DFT results

Formula; Symmetry; Theory; Result
trigonal IrInBiO6; P-31c, #163; r2SCAN; "shear modulus G 55.5 GPa; modulus of elasticity 144 GPa; Poisson's ratio ν 0.30; crystallographic density Dx 8.43 g/cm^3; bulk modulus (K) 110 GPa; universal elastic anisotropy (AU) 0.84"
monoclinic ZnKCsCl4; P2_1/m, #11; r²SCAN+rVV10 shifted to the HSE06 gap; "refractive index at 589 nm nearly normal to the bc plane 1.67; refractive index nb at 589 nm 1.67; index of refraction at 589 nm for light polarized 6° from the c-axis 1.68"
monoclinic SnPt2Sc2; C2/c, #15; r2SCAN; "lightness in the CIE L*a*b* color space 75; CIE a* 3; yellowness (b*) 5; C* 6"
cubic CoTeSe; P2_13, #198; r2SCAN; density of states at the Fermi energy including spin-orbit interaction 0.31 per eV per atom
rhombohedral Ti3CoSe6; R-3, #148; r2SCAN; "Co 3d partial density of states at the Fermi level per eV per Co atom 0.31; Ti 3d partial density of states at the Fermi level per eV per Ti atom 1.11; Se 4p partial density of states at the Fermi level per eV per Se atom 0.089"
triclinic UHgTl2Br6; P1, #1; HSE06; calculated band gap 2.77 eV
triclinic C7H10CuO10; P-1, #2; r²SCAN+rVV10; "VB1–VB2 splitting in the spin channel of the VBM 0.39 eV; absolute energy difference between the majority- and minority-spin VBMs 0.26 eV"
monoclinic SiN2H6F4; P2_1/c, #14; r²SCAN+rVV10 shifted to the HSE06 gap; "long-wavelength refractive index 1.42; ion-clamped dielectric constant 2.01; n at 589 nm 1.42; long-wavelength birefringence 0.020; Δn at 589 nm 0.020; νd 110"
tetragonal AlNi9Fe2; P4/mmm, #123; r²SCAN with spin–orbit coupling; spin magnetization 1.04 T
Ca6AuZn5; Cmmm; r2SCAN; "imaginary part of the interband dielectric function at 0.5 eV 54; imaginary part of the interband dielectric function at 0.75 eV 18; imaginary part of the interband dielectric function at 1 eV 8.9; imaginary part of the interband dielectric function at 1.25 eV 5.8; imaginary part of the interband dielectric function at 1.5 eV 4.5; imaginary part of the interband dielectric function at 2 eV 4.7"
rhombohedral Sn2Pd2Mg2Sr; R-3m, #166; r2SCAN; ρλ product along the least favorable axis 71.6 ×10⁻¹⁶ Ω m²
tetragonal CdK2RbBr5; I4/mcm, #140; r²SCAN+rVV10; effective mass of electrons 0.48 m_e
orthorhombic CdGdCsS3; Cmcm, #63; r²SCAN+rVV10; "electron effective mass along the c axis 11 m_e; electron effective mass along a 18 m_e"
monoclinic NpScLi2Cl8; P2/m, #10; r²SCAN+rVV10; μ_Np 3.63 μ_B
hexagonal Ga3CuMg3Ge2; P-62m, #189; r2SCAN; "plasma frequency ωp 5.27 eV; root mean square (RMS) electron velocity on the Fermi surface 8.78 ×10⁵ m/s; ρ·λ 16.5 ×10⁻¹⁶ Ω m²; ωp,min 5.03 eV; highest plasma frequency ωp in any direction 5.72 eV; electrical resistivity times electron mean free path (ρ·λ) for transport along the best axis 14.3 ×10⁻¹⁶ Ω m²"
orthorhombic Mo12Ge3Si; Pmmm, #47; r2SCAN; "bare intraband plasma frequency ħω_p 5.64 eV; minimum unscreened plasma energy over polarizations 5.47 eV; lowest volume plasmon energy Ep 22.07 eV; solar absorptance of an opaque sample 38 %; daylight transmittance of a 10 nm film 12 %; width of the hyperbolic region 0.00 eV"